Simulation summary

titanite-type CaSi₂O₅ (C2/c, #15)
functional: r2SCAN
rms displacement at 298 K (O, a): 0.070 Å
rms displacement at 298 K (O, b): 0.064 Å
rms displacement at 298 K (O, c): 0.071 Å

BaCaGa₄O₈ (Imm2, #44)
functional: r2SCAN
rms displacement at 298 K (Ga, a): 0.080 Å
rms displacement at 298 K (Ga, b): 0.072 Å
rms displacement at 298 K (Ga, c): 0.076 Å
rms displacement at 298 K (O, a): 0.103 Å
rms displacement at 298 K (O, b): 0.096 Å
rms displacement at 298 K (O, c): 0.098 Å

Ta₃S₄ (P6₃/m, #176)
functional: r2SCAN
rms displacement at 298 K (Ta, c): 0.069 Å
rms displacement at 298 K (Ta, perpendicular to c): 0.062 Å
rms displacement at 298 K (S, c): 0.067 Å
rms displacement at 298 K (S, perpendicular to c): 0.072 Å

BaGeV₂O₈ (P-3, #147)
functional: r2SCAN
rms displacement at 298 K (Ba, c): 0.085 Å
rms displacement at 298 K (Ba, perpendicular to c): 0.123 Å
rms displacement at 298 K (Ge, c): 0.082 Å
rms displacement at 298 K (Ge, perpendicular to c): 0.072 Å
rms displacement at 298 K (V, c): 0.080 Å
rms displacement at 298 K (V, perpendicular to c): 0.075 Å

K₂Sn₂Si₂O₇ (P-3m1, #164)
functional: r2SCAN
rms displacement at 298 K (O, c): 0.104 Å
rms displacement at 298 K (O, perpendicular to c): 0.104 Å

double perovskite Sr₂CaMoO₆
functional: r2SCAN
rms displacement at 298 K (Sr, a): 0.092 Å
rms displacement at 298 K (Sr, b): 0.091 Å
rms displacement at 298 K (Sr, c): 0.092 Å
rms displacement at 298 K (Ca, a): 0.074 Å
rms displacement at 298 K (Ca, b): 0.072 Å
rms displacement at 298 K (Ca, c): 0.075 Å

NaYMgWO₆ (P2₁, #4)
functional: r2SCAN
rms displacement at 298 K (Mg, a): 0.071 Å
rms displacement at 298 K (Mg, b): 0.070 Å
rms displacement at 298 K (Mg, c): 0.069 Å
rms displacement at 298 K (W, a): 0.056 Å
rms displacement at 298 K (W, b): 0.056 Å
rms displacement at 298 K (W, c): 0.056 Å

Ta₉VO₂₅ (I-4, #82)
functional: r2SCAN
rms displacement at 298 K (Ta, c): 0.059 Å
rms displacement at 298 K (Ta, perpendicular to c): 0.063 Å
rms displacement at 298 K (V, c): 0.078 Å
rms displacement at 298 K (V, perpendicular to c): 0.061 Å
rms displacement at 298 K (O, c): 0.094 Å
rms displacement at 298 K (O, perpendicular to c): 0.089 Å

HfZr₃O₈ (P-1, #2)
functional: r2SCAN
rms displacement at 298 K (O, a): 0.071 Å
rms displacement at 298 K (O, b): 0.073 Å
rms displacement at 298 K (O, c): 0.074 Å

Ba₂AgTeO₆ (I4/m, #87)
functional: r2SCAN
rms displacement at 298 K (Ag, c): 0.092 Å
rms displacement at 298 K (Ag, perpendicular to c): 0.071 Å
rms displacement at 298 K (Ba, c): 0.101 Å
rms displacement at 298 K (Ba, perpendicular to c): 0.086 Å
rms displacement at 298 K (Te, c): 0.070 Å
rms displacement at 298 K (Te, perpendicular to c): 0.063 Å

MnRhAs (P-62m, #189)
functional: r2SCAN
rms displacement at 298 K (Mn, c): 0.087 Å
rms displacement at 298 K (Mn, perpendicular to c): 0.101 Å
rms displacement at 298 K (Rh, c): 0.097 Å
rms displacement at 298 K (Rh, perpendicular to c): 0.076 Å
rms displacement at 298 K (As, c): 0.081 Å
rms displacement at 298 K (As, perpendicular to c): 0.077 Å

Ba5Re3O15Cl (P63cm)
functional: r2SCAN
rms displacement at 298 K (Cl, c): 0.167 Å
rms displacement at 298 K (Cl, perpendicular to c): 0.141 Å